{"formula": "TaTiNb2Zn12", "sg": "I4/mmm", "xc": "SevenNet-0 (machine-learned potential)", "bulk modulus [GPa]": 121}
{"formula": "ordered Hf0.5Zr0.5TaSi", "case": "film, in (100) orientation,, about 8 Å thick", "xc": "HSE", "density of states within about 0.2 eV of the Fermi level [states/eV per atom]": 0.656}
{"formula": "BaWO4", "sg": "C2/c", "case": "Co substituting for W, 1 in 4", "xc": "N12-SX", "calculated gap between filled and empty levels [eV]": 1.822, "net spin moment of the cell [μB]": 3, "largest spin moment on one atom [μB]": 1.371}
{"formula": "cubic ScCoCuIn", "sg": "F-43m", "case": "neutral In antisite on the Cu site (InCu), 32-atom cell, from the pure elements", "xc": "GGA-PBEsol", "formation energy [eV]": 0.9}
{"formula": "tetragonal ordered Mn3Ge0.5Si0.5", "sg": "P4/mmm", "xc": "r²SCAN", "lattice constant a [Å]": 3.726, "lattice constant c [Å]": 7.347}
{"formula": "orthorhombic BaScAuTe3", "sg": "Cmcm", "case": "Se atom occupying a Te lattice site (SeTe) (3-fold site), 1 in 18", "xc": "DSH", "calculated widest gap near the Fermi level [eV]": 1.279, "calculated gap between filled and empty levels [eV]": 1.279}
{"formula": "tetragonal ordered Mo0.5W0.5IrRh3Ni3", "sg": "I-42m", "xc": "MACE-MPA-0 (machine-learned potential)", "transverse speed of sound in a polycrystal [km/s]": 2.939, "elastic Debye temperature [K]": 413.2}
{"formula": "tetragonal Au2Sn", "sg": "I4/mmm", "case": "(101) face, 17.0 Å film", "xc": "SOGGA", "surface energy [J/m²]": 0.9}
{"formula": "Zr3C2", "sg": "R-3m", "case": "neutral Zr vacancy (6-fold site), 35-atom cell, C-rich", "xc": "r²SCAN", "formation energy [eV]": 5.9}
{"formula": "trigonal MnS2O6F2", "sg": "P-3", "xc": "HSE06+D3(BJ)", "hole mass (harmonic mean over directions) [m_e]": 4.154, "largest spin moment on one atom [μB]": 4.478}
{"formula": "tetragonal FeCoSn4", "sg": "I422", "xc": "PET-OMat-S (machine-learned potential)", "formation energy [eV per atom]": 0.0}
{"formula": "Ba2MgF6", "case": "film, in (100) orientation,, about 8 Å thick (on the ordered crystal's own axes), with Br for the outermost F", "xc": "GGA-PBEsol", "mean distance to the nearest neighbour [Å]": 2.264, "height between the outermost atoms [Å]": 8.608, "distance from a replaced site to the nearest atom of the rest of the film [Å]": 3.064}
{"formula": "orthorhombic RuNiAl12", "sg": "Amm2", "case": "neutral Ru antisite on the Al site (RuAl) (next to 10 Al and 1 Ru), 42-atom cell, from the pure elements", "xc": "HSE", "remark": "doubtful: it includes the strain energy of another functional's geometry", "formation energy [eV]": -2.2}
{"formula": "CaLa3In8", "sg": "R3m", "xc": "MACE-MPA-0 (machine-learned potential)", "elastic constant C44 [GPa]": 23.03, "highest zone-centre vibration of the computed cell [cm⁻¹]": 169.1, "Poisson's ratio (Hill average)": 0.268, "longitudinal speed of sound in a polycrystal [km/s]": 3.303, "transverse speed of sound in a polycrystal [km/s]": 1.860, "elastic Debye temperature [K]": 203.8}
{"formula": "SrV3O8", "sg": "C2/m", "case": "(100) surface, 12.9 Å film", "xc": "PBEsol+DMFT", "largest lasting moment of a d shell in the paramagnet [μB]": 0.959, "largest instantaneous moment of a d shell [μB]": 1.632}
{"formula": "hexagonal V3S4", "sg": "P63/m", "xc": "r²SCAN+D3(BJ)", "density of states within about 0.4 eV of the Fermi level [states/eV per atom]": 0.484}
{"formula": "tetragonal Sr2CaBN3", "sg": "P4/mmm", "case": "(110) face, 5.2 Å film", "xc": "r²SCAN+SOC", "ionization energy [eV]": 2.9}
{"formula": "TaRhCoZn", "sg": "F-43m", "xc": "GGA-PBEsol", "volume [Å³ per atom]": 14}
{"formula": "monoclinic ordered Zr2N2Te0.5Se0.5", "sg": "C2/m", "xc": "r²SCAN", "density [g/cm³]": 6.484, "mean distance to the nearest neighbour [Å]": 2.322, "lattice constant a [Å]": 28.05, "lattice constant b [Å]": 3.684, "lattice constant c [Å]": 6.385, "β of the conventional cell [°]": 103.1}
{"formula": "monoclinic Mg2MnCl6", "sg": "C2/m", "case": "two-dimensional crystal, 1 layer", "xc": "vdW-DF-C09", "ionization energy [eV]": 6.3}
{"formula": "NiFe", "case": "film, in (110) orientation,, about 9 Å thick ({100} on the underlying cubic axes)", "xc": "vdW-DF-cx", "magnetic moment [μB per atom]": 1.7}
{"formula": "cubic RuCoGa2", "sg": "Fm-3m", "case": "(110) face, 10.3 Å film", "xc": "GGA-PBEsol", "density of states within about 0.2 eV of the Fermi level [states/eV per atom]": 0.998}
{"formula": "tetragonal GeTe2", "sg": "I-42d", "case": "(110) face, 8.3 Å film", "xc": "HSE12", "electron affinity [eV]": 4.0}
{"formula": "rhombohedral CdZn2S2Se", "sg": "R3m", "case": "neutral Zn vacancy (VZn) (next to 4 S), 24-atom cell", "xc": "LDA", "calculated widest gap near the Fermi level [eV]": 1.357, "calculated gap between filled and empty levels [eV]": 0.000}